Simulation summary

UCo (space group I213), (110) surface, 8.8 Å film / PBEsol / E_surf: 2.2 J/m2
YAgAl4Ge2(11-20) surface (space group R-3m, rhombohedral), 8.4 Å film / r²SCAN / E_surf: 1.1 J/m2
La2Ir2Ni(100) surface (space group Immm, orthorhombic), 6.4 Å film / r2SCAN+rVV10 / E_surf: 1.6 J/m2
MnAl2Ge (space group Cmcm), (001) surface, 15.7 Å film / HSE06 (remark: doubtful: it includes the strain energy of another functional's geometry) / E_surf: 1.5 J/m2
HfCrFeAl(110) surface (space group F-43m, cubic), 4.3 Å film / LDA (remark: doubtful: it includes the strain energy of another functional's geometry) / E_surf: 2.5 J/m2
Nb2W4Mo3(10-10) surface (space group P-3m1, trigonal), 7.8 Å film / PBEsol / E_surf: 3.5 J/m2
ordered Ta0.25Nb0.75Ru(110) surface (space group P4/mmm, tetragonal), 6.4 Å film / r²SCAN / E_surf: 2.5 J/m2
Sc2SbTe(11-20) surface (space group R-3m, rhombohedral), 4.1 Å film / r2SCAN+SOC (remark: doubtful: it includes the strain energy of another functional's geometry) / E_surf: 0.8 J/m2
AgNbSe3(100) surface (space group Cmcm, orthorhombic), 5.2 Å film / PET-OMAD-S (machine-learned potential) / E_surf: 0.9 J/m2
IrIn2(101) surface (space group I4/mcm, tetragonal), 12.8 Å film / LDA (remark: doubtful: it includes the strain energy of another functional's geometry) / E_surf: 1.3 J/m2
Zr2Fe3Si(10-10) surface (space group P63/mmc, hexagonal), 12.8 Å film / PBEsol / E_surf: 2.7 J/m2
AgZnVO4 (space group I-4), (100) surface, 5.1 Å film / PET-OMat-S (machine-learned potential) / E_surf: 0.4 J/m2